Computed values

Ruddlesden-Popper Ba3Zr2S7 [I4/mmm, No. 139], (001) in-plane biaxial strain of -2.4%, no out-of-plane cell relaxation by DFT (PBE) -> mean nearest-neighbour distance 2.664 Å, shortest Zr nearest-neighbour distance 2.455 Å, distance from Zr to its farthest first-shell neighbor 2.589 Å
B2 ruthenium aluminide by DFT-LDA -> DOS within ~0.2 eV of EF 0.808 states/eV per atom, mean Fermi velocity ⟨vF⟩ 5.499 10⁵ m/s
Y5InN6 [P2/m, No. 10] by DFT (PBEsol) -> calculated direct band gap 0.557 eV
potassium tetrafluorogallate [I4/mcm, No. 140] by DFT (PBE) -> ΔEf -2.64 eV/atom
Ti2GeO6 [C222, No. 21], +2.4% axial strain along [100] at fixed cross-section by CHGNet 0.3.0 (machine-learned potential) -> E(ε) − E(0) 2.669 meV per atom, σ (uniaxial, tension positive) 1.890 GPa
ZnGa2GeO6 [P-6m2] by DFT (r2SCAN) -> ρ 5.728 g/cm³, mean nearest-neighbour distance 1.877 Å, unit cell dimension a 3.187 Å, unit-cell parameter c 12.31 Å, mean distance between the gallium site and the 6 closest atoms 2.088 Å
sodium thioantimonate [I-43m, No. 217] by vdW-DF-cx -> calculated direct band gap 1.847 eV
HfTa2N3 [P-3m1] by DFT (r2SCAN) -> volume 10.9 Å3/atom